According to PBEsol, NaCl-type AlN with beryllium substituting for 6.25% of the cations and charge-balancing vacancies at 2.08% of the nitrogen positions (stress-free, Al45Be3N47 SQS supercell, one configuration) (remark: the same calculation in r2SCAN+rVV10 missed its lab check) has a relative energy with respect to the wurtzite phase of 191.9 meV per formula unit.
According to optB88-vdW//rev-vdW-DF2, the decomposition of surface-bound BHF2 to surface-bound BF2 and hydrogen adatom on Mo(111) (remark: not checked against measurements) has a ΔE of reaction with adsorbates at infinite separation of -0.06 eV.
At the r2SCAN level, a hydrogen interstitial in sinoite (N2OSi2) shows a hydrogen Bader net charge at a total defect charge of +1 of 0.43 e and a hydrogen Bader net charge at a total defect charge of -1 of -0.74 e.
According to r2SCAN+rVV10//rev-vdW-DF2, MoCp adsorbed on Si-terminated tetragonal MoSi2(112) (remark: the same calculation in rev-vdW-DF2 missed its lab check) has a formation energy with Mo(s), CH4(g) and H2(g) as reference states of 3.82 eV.
At the HSE06 ΔSCF on r2SCAN+rVV10 geometries level, an N atom (in C3H8N; bonded to 2 C, and to Zr of the surface) of the adsorbed product of the step Hf(NEtMe)4 → Hf(NEtMe)3* + NEtMe* on bare monoclinic ZrO2(-111) (coverage 0.75 per nm²) (remark: its lab check passed, but had no case like this; the product may have lower forms) shows a N 1s core-level binding energy (CLBE, from the surface's pre-adsorption vacuum level, aligned to one measured peak) of 401.91 eV.
At the PBEsol level, wurtzite GaN doped with 41.7% In on the cation sites (stress-free, Ga28In20N48 SQS supercell, one configuration) (remark: not checked against measurements) shows a longitudinal bulk acoustic wave velocity along the c axis, open circuit of 6.84 km s⁻¹.
At the r2SCAN+rVV10 level, the band of the N-H stretch of hydrogen-bonded NH3 bonded to Ga (the 3rd highest in wavenumber of 3 such; 3 modes per cell) on GaN(0001) covered by 3/4 ML NH2 + 1/4 ML NH3 at Ga atop sites (cell area 1.0 nm²) (remark: the slab has an unscreened polarization field) shows an average bond length for the stretching mode of 1.040 angstrom, a Cartesian interatomic force constant along the bond of 31.9 eV/Å² and a H···N H-bond distance of 1.98 angstrom.
At the LDA level, polar orthorhombic (Pca21) Hf0.5Zr0.5O2 with Ge on 6.25% of the cation sites ((001) film at 0% biaxial strain, one quasi-random Hf15Zr15Ge2O64 cell, uniform polarization reversal through the tetragonal structure) (remark: the same calculation in r2SCAN+rVV10 missed its lab check; the tetragonal structure is distorted; real films switch at far lower fields) shows an intrinsic coercive field for forward switching, from the steepest slope of the energy path of 8.7 MV/cm and a backward intrinsic coercive field (maximum-slope estimate from the switching path) of 9.9 MV/cm.